DFT results

Pb3Si3C4Ge2 [P3m1, trigonal], keeping the Sn3Si3C4Ge2 lattice | rev-vdW-DF2 | density of states N(E) averaged over approximately EF ± 0.4 eV 0.186 states/eV per atom
Ba3TaTi2O9 [P4/mmm, tetragonal], shear strain of +1.12% between the [100] and [001] directions | r²SCAN (remark: doubtful) | density of states N(E) averaged over approximately EF ± 0.4 eV 0.193 states/eV per atom
SnCu5O6 [P3m1, trigonal] | GGA-PBE | density of states N(E) averaged over approximately EF ± 0.4 eV 0.982 states/eV per atom
WTa3O8 [Pmmm, orthorhombic] | GGA-PBEsol | density of states N(E) averaged over approximately EF ± 0.4 eV 0.439 states/eV per atom
Pt4Ni4GeSi7 [Pm], -3.6% biaxial strain in the (001) plane, other dimensions held | GGA-PBE | density of states N(E) averaged over approximately EF ± 0.4 eV 0.301 states/eV per atom | strain energy 49.21 meV per atom | average of the two in-plane principal stresses (tension taken as positive) -17.03 GPa
Co4NiSi10 [C2/m], -1.2% uniaxial strain along [010] | optB88-vdW | density of states N(E) averaged over approximately EF ± 0.4 eV 0.300 states/eV per atom | strain energy 1.102 meV per atom | longitudinal stress in uniaxial tension (+) or compression (−) -2.253 GPa
beta-copper pyrophosphate, external pressure of 3 GPa | GGA-PBEsol | density of states N(E) averaged over approximately EF ± 0.4 eV 0.194 states/eV per atom | spin polarization around the Fermi energy -31.20 % | maximum site-projected spin moment 0.611 μ_B
MoReS4 [P-3m1, trigonal] | GGA-PBEsol | density of states N(E) averaged over approximately EF ± 0.4 eV 0.449 states/eV per atom
ZrMoO4 [P21, monoclinic], uniaxial [001] strain of +4.5%, laterally clamped | GGA-PBEsol | density of states N(E) averaged over approximately EF ± 0.4 eV 0.402 states/eV per atom | longitudinal stress in uniaxial tension (+) or compression (−) 14.95 GPa
ZrTiSi4 [C2/m], +0.8% biaxial strain in the (100) plane | GGA-PBEsol | density of states N(E) averaged over approximately EF ± 0.4 eV 0.278 states/eV per atom | strain energy 1.920 meV per atom | average of the two in-plane principal stresses (tension taken as positive) 2.574 GPa
C14 Laves phase TaCo2 | GGA-PBEsol | density of states N(E) averaged over approximately EF ± 0.4 eV 1.407 states/eV per atom
TiNb3O8 [Immm, orthorhombic], external pressure of 4 GPa | GGA-PBEsol | density of states N(E) averaged over approximately EF ± 0.4 eV 0.519 states/eV per atom
NbWO5 [Amm2, orthorhombic] | GGA-PBE (remark: doubtful) | density of states N(E) averaged over approximately EF ± 0.4 eV 0.351 states/eV per atom
WMo3C4 [P63/mmc, hexagonal], (0001)-plane biaxial strain: -2.4% | GGA-PBEsol | density of states N(E) averaged over approximately EF ± 0.4 eV 0.299 states/eV per atom | strain energy 27.69 meV per atom | average of the two in-plane principal stresses (tension taken as positive) -18.88 GPa
AlB7N6P2 [Pm, monoclinic] | GFN1-xTB (tight binding) | density of states N(E) averaged over approximately EF ± 0.4 eV 0.164 states/eV per atom
MnSnO2Br2 [Pmm2] | rev-vdW-DF2 | density of states N(E) averaged over approximately EF ± 0.4 eV 0.234 states/eV per atom | maximum site-projected spin moment 4.276 μ_B
MnCo [R-3m, rhombohedral], +2% strain applied along the [11-20] axis | GGA-PBE | density of states N(E) averaged over approximately EF ± 0.4 eV 1.630 states/eV per atom | spin polarization around the Fermi energy 5.94 % | maximum site-projected spin moment 0.711 μ_B | strain energy 4.169 meV per atom | longitudinal stress in uniaxial tension (+) or compression (−) 6.281 GPa
Cu6Sn5 [C2/c, monoclinic] | LDA | density of states N(E) averaged over approximately EF ± 0.4 eV 0.328 states/eV per atom
CuRh2O4 [Fd-3m, cubic], +1.5% strain applied along the [110] axis | GGA-PBEsol (remark: doubtful) | density of states N(E) averaged over approximately EF ± 0.4 eV 0.640 states/eV per atom | spin polarization around the Fermi energy -27.19 % | longitudinal stress in uniaxial tension (+) or compression (−) 1.268 GPa
In3GaN2As2 [P-4m2, tetragonal] | r²SCAN | density of states N(E) averaged over approximately EF ± 0.4 eV 0.132 states/eV per atom
NbMo3S8 [Pmm2, orthorhombic], +3% strain applied along the [001] axis | LDA | density of states N(E) averaged over approximately EF ± 0.4 eV 0.233 states/eV per atom
tellurium [Pm-3m, cubic], initial space group R-3m | rev-vdW-DF2 | density of states N(E) averaged over approximately EF ± 0.4 eV 0.597 states/eV per atom | energy per atom referenced to the Pm-3m structure 0.00 meV per atom
Nb3ReS4Se4 [P3m1], +1% biaxial strain in the (0001) plane | rev-vdW-DF2 | density of states N(E) averaged over approximately EF ± 0.4 eV 0.663 states/eV per atom
Mo3NbS4Se4 [P3m1] | PBE+D3(BJ) (remark: doubtful) | density of states N(E) averaged over approximately EF ± 0.4 eV 0.212 states/eV per atom
BaPb3 [R-3m, rhombohedral], shear strain of +2.25% between the [0001] and [11-20] directions | SCAN | density of states N(E) averaged over approximately EF ± 0.4 eV 0.482 states/eV per atom
ZrTaNb4N6 [P3m1, trigonal], external pressure of 20 GPa | LDA | density of states N(E) averaged over approximately EF ± 0.4 eV 0.415 states/eV per atom
Hf2Ta3NbC6 [Pm, monoclinic] | r2SCAN+SOC | density of states N(E) averaged over approximately EF ± 0.4 eV 0.266 states/eV per atom
WTi2VO8 [Pm, monoclinic] | GGA-PBEsol | density of states N(E) averaged over approximately EF ± 0.4 eV 0.373 states/eV per atom | spin polarization around the Fermi energy 41.59 % | maximum site-projected spin moment 1.186 μ_B
niobium dioxide [Pbcn, orthorhombic], keeping the TiO2 lattice | GGA-PBE | density of states N(E) averaged over approximately EF ± 0.4 eV 0.563 states/eV per atom
HfZr2NbO8 [R-3m], at 5 GPa | AM05 (remark: doubtful) | density of states N(E) averaged over approximately EF ± 0.4 eV 0.313 states/eV per atom
CaMnCo10 [P6/mmm, hexagonal], keeping the CaTiCo10 lattice | rev-vdW-DF2 | density of states N(E) averaged over approximately EF ± 0.4 eV 1.332 states/eV per atom | spin polarization around the Fermi energy -67.44 % | maximum site-projected spin moment 3.756 μ_B
NaAl2P [P6222, hexagonal] | GGA-PBE | density of states N(E) averaged over approximately EF ± 0.4 eV 0.296 states/eV per atom